Computed values

TASK run on O-deficient site (V_O) with 2 F added, close to the a-HfO2/a-Al2O3 interface, 0.1 angstroms inside the Al2O3 (amorphous) from interface 1 (remark: one site in one model; a metastable level in HSE06; includes a wider rearrangement of the stack; its depth differs with its charge; the same calculation in HSE06 missed its lab check) finished: transition level above valence band of amorphous HfO2 (+1/0) = 0.29 eV
LAK on r2SCAN geometries run on amorphous indium gallium oxide with an atomic In:Ga ratio of 1:5, O atom (bonded to 3 Ga at 1.88 to 1.90 Å) (the lower in coupling of 2 such), quenched structure 7, no defects (remark: such values missed their lab check; a learned potential made the glass) finished: quadrupole coupling C_Q of ¹⁷O = 4.67 MHz
RPBE at r2SCAN's lattice run on cubic Sc2O3 in Ia-3, F on O's site next to N on O's site, charge 0, C1 symmetry finished: mean distance from N to 4 Sc neighbours (for the defect's N) = 2.072 Å, mean distance from F to 2 Sc neighbours (for the defect's F) = 2.179 Å
RPBE//rev-vdW-DF2 run on CH3C on Al-terminated NiAl(100) (remark: the same calculation in rev-vdW-DF2 missed its lab check; some starts fell apart, so it may be short-lived) finished: formation energy (against CH4(g) and H2(g)) = 1.87 eV
r2SCAN+rVV10 on rev-vdW-DF2 geometries run on clean wurtzite ZnO(10-10) slab, ordered monolayer of the phosphonic acid C6H2F5O3P (R-PO(OH)2 → RPO3H* + H*, R = pentafluorophenyl, H* on a surface anion) (remark: not checked against measurements; a small difference, which magnifies errors; at one density or more, protons moved, so the layer isn't quite the equation's product) finished: reaction energy per added molecule (on going from 2.39 to 2.98 per nm², negative if favourable) = -3.8 eV, reaction energy per added molecule (on going from 2.98 to 3.98 per nm², negative if favourable) = -2.8 eV
LAK on r2SCAN geometries run on amorphous In-Ga-Zn oxide (In:Ga:Zn = 2:1:1), O atom (bonded to 1 In, 1 Ga and 1 Zn; 2.79 Å from the defect) at interstitial H (charge -1; as H on metal; nearest metals Ga at 1.6 Å, In at 2.6 Å, Ga at 2.7 Å, Zn at 2.7 Å and Ga at 2.8 Å) (remark: such values missed their lab check; a learned potential made the glass; usually not the lowest form at this charge) finished: quadrupole coupling C_Q of ¹⁷O = 5.33 MHz
r2SCAN run on N diffusion along the Σ7 (21-30)[0001] symmetric tilt grain boundary in hcp Ru (remark: this method missed its lab check) finished: energy of the substitutional N above the most stable state of N there = 0.79 eV, energy of the interstitial N above the most stable state of N there = 0.00 eV
HSE06 run on Si vacancy with N in place of C beside it near the interface of SiO2 on the polar faces of 4H-SiC, at a depth of 3.2 Å in 4H-SiC, measured from interface 1 between its Si face (0001) and SiO2 (remark: one site in one model; a broken-symmetry spin state; this method missed its lab check) finished: isotropic C-13 hyperfine coupling of the atom with the most spin (charge state 0) = 77.9 MHz
RPBE//r2SCAN+rVV10 run on HF-treated amorphous HfO2 with 1.7 HF/nm² adsorbed on a surface that started with 6.7 OH/nm², reaction HF(g) → HF(surface, split or whole), 1.20 nm² supercell (remark: not checked against measurements; a rebuilt layer, which a real surface needn't reach; one patch of a glass that a learned potential made) finished: mean reaction energy (from 0.8 per nm² up to this coverage) = -1.87 eV
HSE06 run on ordered Ge0.25Si0.75 in P-4m2, magnesium substitutional on silicon, ordered alloy, Wyckoff position 2g with 2 Si and 2 Ge neighbors at an average distance of 2.38 Å finished: distance from the Mg atom to its nearest neighbour, Si (charge -1) = 2.50 Å, displacement of the Mg atom from the lattice site (charge -1) = 0.04 Å, distance from the Mg atom to its nearest neighbour, Ge (charge -2) = 2.50 Å, displacement of the Mg atom from the lattice site (charge -2) = 0.02 Å
PBEsol on r2SCAN+rVV10 geometries run on antipolar Pbca ZrO2 (211) slab in vacuum (5 cation layers), indexed in a 10.1 × 5.3 × 5.1 Å basis, double-sided HF adsorption, 3 per side per 91 Å² cell (remark: not checked against measurements; sensitive to the arrangement of H) finished: magnitude of the difference between its faces' vacuum levels = 0.00 eV
rev-vdW-DF2 run on bare TiN(100), ordered monolayer of the amine C10H6F17N (R-NH2 → RNH2*, R = 1H,1H,2H,2H-perfluorodecyl), 3.2 molecules per nm², 2 per cell (remark: this kind of calculation missed its lab check; such changes were mostly too negative) finished: change in work function on coating = -0.40 eV
r2SCAN run on sapphire (Al2O3), pair made of a zinc substitutional on aluminum and a zinc substitutional on aluminum, lowest-energy configuration for each charge state (remark: the supercell may bias an open shell's anisotropy; not checked against measurements) finished: slope of the formation energy with tensile biaxial strain in the (001) plane (charge 0) = -216 meV/%, slope of the formation energy with tensile strain under uniaxial stress along [100] (charge 0, minimum over orientations) = -84 meV/%, slope of the formation energy with tensile strain under uniaxial stress along [100] (charge 0, maximum over orientations) = -71 meV/%
LDA on r2SCAN+rVV10 geometries run on N on the O sublattice at the 180° domain boundary on (010) in polar orthorhombic HfO2 (Pca2_1, No. 29), with the tetragonal pattern kept and the polar layers in register, at +1% biaxial strain across the polar axis, charge -1, defect at (0.25, 0.75, 0.25) of the non-polar parent's cell, 3-fold O site, one defect per 53 Å² of wall, wall moving with oxygen staying in its cation tetrahedron (remark: not checked against measurements; uncorrected for its images' field, which can attract the wall; may be far too low, as this method favours a form midway through the step) finished: barrier for the wall to step through the defect (easier direction) = 0.009 eV, barrier for the wall to step through the defect (harder direction) = 0.011 eV
HSE06 on r2SCAN geometries run on GaN in F-43m, pure shear stress on the (111) plane in the [1-10] direction (remark: the same calculation in r2SCAN missed its lab check) finished: ideal shear strength (estimated at r2SCAN's peak strain) = 18.3 GPa
optB88-vdW on rev-vdW-DF2 geometries run on (111) face of Ge with one Ge–H bond per top-layer atom, ordered monolayer of the alkyne C6H10 (Ge-H* + R-C≡CH → Ge-CH=CHR*, R = butyl), molecules packed at 3.61 per nm², 1 to a cell (remark: not checked against measurements) finished: reaction energy per molecule (from the uncoated surface and the gas, negative if favourable) = -2.29 eV
PBE0-D3(BJ)/SMD//B3LYP-D4 with no outer waters run on aqueous conversion of [Bi(C2HO4)(H2O)6]²⁺ (dodecahedral, singlet, ligand bound by 2 carboxyl O, protonated at carboxyl O) to [Bi(C2HO4)(H2O)7]²⁺ (dodecahedral, singlet, ligand bound by 1 carboxyl O, protonated at carboxyl O), balanced by liquid water; ligand, in any protonation state: oxalate (remark: not checked against measurements) finished: standard Gibbs energy change at 25 °C = 21.6 kJ/mol
HSEsol run on beta-Si3N4, pair made of a magnesium substitutional on silicon and an aluminum substitutional on silicon, lowest-energy configuration for each charge state (remark: the pair may not be bound; the supercell may bias an open shell's anisotropy; not checked against measurements) finished: slope of the formation energy with tensile biaxial strain in the (001) plane (charge -2, Fermi level at the valence band top) = -338 meV/%, slope of the formation energy with tensile strain under uniaxial stress along [100] (charge -2, Fermi level at the valence band top, minimum over orientations) = -153 meV/%, slope of the formation energy with tensile strain under uniaxial stress along [100] (charge -2, Fermi level at the valence band top, maximum over orientations) = -44 meV/%
RPBE + transition-state theory with r2SCAN vibrations run on W adatom on the Si/W-terminated (110) surface of C11b WSi2, bulk-terminated surface (remark: the same calculation in r2SCAN missed its lab check on pure metals' adatoms; its lowest form is W on Si's site plus Si adatom; this ideal face wouldn't be stable in equilibrium; may not be converged with the cell's size) finished: log10 of the surface mass-transport diffusivity δD in cm³/s at 100 °C (along [-110], stoichiometric crystal) = -59.8, log10 of the surface mass-transport diffusivity δD in cm³/s at 300 °C (along [-110], stoichiometric crystal) = -42.3, log10 of the surface mass-transport diffusivity δD in cm³/s at 400 °C (along [-110], stoichiometric crystal) = -37.4
r2SCAN run on amorphous InGaZnO4, O atom (bonded to 3 In; 2.58 Å from the defect) at an O vacancy with one H 4.0 Å away (charge -1; as H on metal; the missing O was bonded to 1 In, 1 Ga and 1 Zn; the metals nearest to the vacant site are Ga at 1.4 Å, In at 1.7 Å, Zn at 2.2 Å, Zn at 3.3 Å and In at 3.5 Å) (remark: such values missed their lab check; a learned potential made the glass; metals trap two of the electrons, and in HSE06 such forms are almost never as stable as charge +1) finished: quadrupole coupling C_Q of ¹⁷O = 5.33 MHz, field-gradient asymmetry η = 0.50
transition-state theory on r2SCAN+rVV10 run on hydrogenated amorphous silicon (a-Si:H) containing 10% hydrogen (H12Si108 supercell), reaction Si-H + H2S → Si-SH + H2 of one molecule with one Si-H bond, one bond (d = 1.5 Å) picked for its low-lying product, attacked Si with 1 H and 3 Si neighbours, leaving H with 1 Si neighbours (remark: not checked against measurements; a learned potential made the glass; other bonds change too; some cells of the glass have a lower form; may be several orders of magnitude too high; no tunnelling or back reaction) finished: log10 of the rate per bond in s⁻¹ (in equilibrium with the gas at 1 bar, 25 °C) = -19.6
r2SCAN+rVV10 on rescaled rev-vdW-DF2 geometries run on zirconium replacing one molybdenum atom 0.1 Å below the tetragonal MoSi2(110) surface terminated by molybdenum and silicon (remark: the same calculation in rev-vdW-DF2 missed its lab check on pure metals) finished: substitution energy (Zr taken from solid Zr, Mo returned to solid Mo) = -0.61 eV, segregation energy (from the like site 4.6 Å deep, negative if this site is favored) = -1.84 eV
LAK on r2SCAN geometries run on non-crystalline In–Ga–Zn oxide with [In]:[Ga]:[Zn] = 4:1:1, Zn atom (neighbours O at 1.87, 2.00, 2.04 and 2.15 Å; nearest metal In at 3.11 Å; 2.43 Å from the defect) at interstitial H (charge +1; as a hydroxyl; nearest metals Zn at 2.4 Å, Zn at 2.5 Å, In at 2.6 Å, Ga at 2.6 Å and Ga at 2.8 Å) (remark: such values missed their lab check; a learned potential made the glass) finished: quadrupole coupling C_Q of ⁶⁷Zn = -28.8 MHz, field-gradient asymmetry η = 0.36
r2SCAN run on amorphous indium gallium oxide with an atomic In:Ga ratio of 1:2, O atom (bonded to 3 In and 1 Ga; 3.45 Å from the defect) at interstitial H (charge -1; as a hydroxyl; nearest metals In at 2.5 Å, In at 2.5 Å, In at 2.5 Å, Ga at 2.9 Å and Ga at 3.1 Å) (remark: such values missed their lab check; a learned potential made the glass; metals trap two of the electrons, and in HSE06 such forms are almost never as stable as charge +1; includes a lasting rearrangement of the glass; the sign means little, as η is near 1) finished: quadrupole coupling C_Q of ¹⁷O = -2.50 MHz, field-gradient asymmetry η = 0.97